DFT results

According to r2SCAN+rVV10, Mg<sub>3</sub>Hg<sub>12</sub>RuS<sub>16</sub> (#42) has a shear modulus of 14 GPa and a Young's modulus of 38 GPa.

According to r2SCAN+U, PbMg<sub>14</sub>FeSi<sub>8</sub>O<sub>32</sub> (#2) has a bulk modulus of 127 GPa.